DFT results

According to HISS, an interstitial O2 molecule in amorphous InGaZnO4 of low density (5.24 g/cm³) (at a site beside a void where it rests at charge 0 as a triplet O2 molecule, with O bonded to no metal, and O bonded to no metal) (remark: a learned potential made the glass; not checked against measurements, and a related check on crystals missed; one site in one model) has a (0/2−) CTL below the CBM of 0.67 eV, a (0/1−) CTL below the CBM of 0.23 eV and a (1−/2−) CTL below the CBM of 1.10 eV.